Computed values

Formula & Symmetry & Theory & Remark & net spin moment [μ_B/atom] \\
\hline
cubic Cl6K2Re & - & GGA-PBE & - & 0.0 \\
Co2MgNi2Y & Imm2, orthorhombic & r2SCAN meta-GGA & - & 0.6 \\
Br2ClCsSr & Cmcm, orthorhombic & r2SCAN+rVV10 & - & 0.0 \\
Ni2P2Sr & I4/mmm, tetragonal & r2SCAN+rVV10 & - & 0.0 \\
CdCl6Cs2Pt & I4/mmm, tetragonal & r2SCAN meta-GGA & - & 0.0 \\
Ca2IN & R-3m, rhombohedral & r2SCAN meta-GGA & - & 0.0 \\
MnNa2Se2 & Ibam, orthorhombic & r2SCAN+rVV10 & - & 0.0 \\
CoH4Na & Cmcm, orthorhombic & GGA-PBE & - & 0.0 \\
PbCO3 & Cc & r2SCAN meta-GGA & - & 0.0 \\
HfSTe & P3m1, trigonal & r2SCAN+rVV10 & - & 0.0 \\
LiCa2OsO6 & P21/c & r2SCAN meta-GGA & - & 0.1 \\
GdTeS & Cmce & GGA-PBE & - & 0.0 \\
KTiSi2O6 & C2/c & r2SCAN+U & - & 0.0 \\
NaBiF4 & P-6 & r2SCAN meta-GGA & - & 0.0 \\
Cl4FInK2 & P4/mmm, tetragonal & r2SCAN+rVV10 & - & 0.0 \\
Pd5Sn3 & P63/mcm, hexagonal & r2SCAN meta-GGA & - & 0.0 \\
Ba3O7Th2 & I4/mmm, tetragonal & HSE06 hybrid DFT & - & 0.0 \\
EuNiSi3 & I4mm, tetragonal & GGA-PBE & - & 1.3 \\
F6HgPdRb2 & Fm-3m, cubic & HSE06 hybrid DFT & - & 0.0 \\
Cl9Mo2Tl3 & R3m, rhombohedral & r2SCAN+rVV10 & - & 0.0 \\
K4As4O9 & Pm & r2SCAN meta-GGA & - & 0.0 \\
FeLi10MnN4 & P6/mmm, hexagonal & r2SCAN meta-GGA & the magnetic order is undecided & 0.4 \\
MnNb2Si2 & P4/mbm, tetragonal & r2SCAN meta-GGA & - & 0.0 \\
rhombohedral CsF3Pb & - & PBE0 & - & 0.0 \\